Computed values

Calculations on BaSe3(100)/Y3TaO7(110), coincidence cell 2 with r²SCAN+rVV10 with HSE06 band edges yield a ΔE_v (film relative to the substrate) of 1.90 eV and a ΔE_c (film relative to the substrate) of -1.31 eV.
With r²SCAN+rVV10, we obtain for R32 Ni3Se2(01-12) on F-43m GaAs(100), fit 2 a shortest interatomic distance across the interface of 2.32 Å.
In experiments on MgCN2 (R-3m), the formation enthalpy is -60.3 kcal/mol (298 K). Calculations on MgCN2 (R-3m) with r2SCAN meta-GGA yield a formation enthalpy of -0.75 eV per atom.
With r²SCAN+rVV10, we obtain for Fm-3m GdSb(100) on Pm-3m RuAl(100) a work of separation W_sep of 3.07 J m-2, a shortest interatomic distance across the interface of 2.56 Å and a work function difference (film minus the substrate) of -0.324 eV.